{"formula": "Ba2SnS4", "sg": "P21/c", "measured": "density = 4.09 g/cm³ (α, modified β-K2SO4 type)", "xc": "r2SCAN+rVV10", "modulus of rigidity [GPa]": 14.0, "Young's modulus (Y) [GPa]": 37.4, "transverse contraction ratio": 0.34, "ρ_calc [g/cc]": 4.31, "bulk modulus [GPa]": 38.2, "universal anisotropy factor AU": 2.4}
{"formula": "Pt5SiY", "sg": "P4/mmm, No. 123", "xc": "r2SCAN meta-GGA", "resistivity × MFP, worst axis [×10⁻¹⁶ Ω m²]": 35.7}
{"formula": "EuInF6", "sg": "Fm-3m", "xc": "r2SCAN meta-GGA", "In 5p PDOS per atom integrated over occupied states": 0.5, "centroid of the occupied In 5p PDOS (E_VBM = 0) [eV]": -3.76, "F 2p PDOS per atom integrated over occupied states": 5.5, "centroid of the occupied F 2p PDOS (E_VBM = 0) [eV]": -2.52}
{"formula": "Ba3PdTe2O9", "sg": "P-3m1", "xc": "r2SCAN meta-GGA", "NN Te–O separation [Å]": 1.95, "NN Pd–O separation [Å]": 2.23, "NN Ba–O separation [Å]": 2.95}
{"formula": "Ir3O12PaRb2", "sg": "R-3m, No. 166", "xc": "r2SCAN meta-GGA", "saturation magnetization [T]": 0.021, "spin polarization P at the Fermi energy [%]": -8}
{"formula": "YCuF5", "sg": "C2/c", "xc": "r2SCAN meta-GGA", "E_hull [meV atom⁻¹]": 61, "E_coh [eV atom⁻¹]": 5.06, "ρ_calc [g/cc]": 4.07}
{"formula": "AlFe3Na4O8", "sg": "P1, No. 1", "xc": "r2SCAN+U shifted to the HSE06 gap", "absorption threshold for vertical transitions at α = 1 μm⁻¹ [eV]": 4.74, "calculated optical absorption onset relative to Eg [eV]": 0.01, "absorption threshold for vertical transitions at α = 10 μm⁻¹ [eV]": 4.84, "α at 589 nm (direct transitions only) [per μm]": 0.00, "ideal solar cell efficiency for a 0.5 μm thick absorber with direct absorption only [%]": 0.0}
{"formula": "Fe13Mn3", "sg": "Amm2, No. 38", "xc": "r2SCAN meta-GGA", "bare plasma frequency ωpl [eV]": 3.64, "vF,rms [×10⁵ m/s]": 2.91, "product of electrical resistivity ρ and carrier mean free path λ [×10⁻¹⁶ Ω m²]": 13.7, "ωp,min [eV]": 3.45, "maximum Drude plasma frequency [eV]": 3.86, "best-axis ρλ [×10⁻¹⁶ Ω m²]": 12.9}